Calculated properties

Task: estimate the PET-OMat-S (machine-learned potential) result for half-Heusler ScNiSb.
Answer: formation energy per atom -0.88 eV atom⁻¹